Calculated properties

## LaRu2Al2 in #139
HSE06 results
theoretical band gap: 0.00 eV

## BaSrAg2Sb2 in #164
r2SCAN results
volume per atom: 30.2 Å3/atom

## ordered GeS1.5Te0.5 in #156
rSCAN results
density of states N(E) averaged over approximately EF ± 0.2 eV: 0.345 states/eV per atom

## Ba4SrTe5 in R-3m
PBEsol results
remark: without LO-TO splitting
highest Γ-point phonon frequency: 144 cm^-1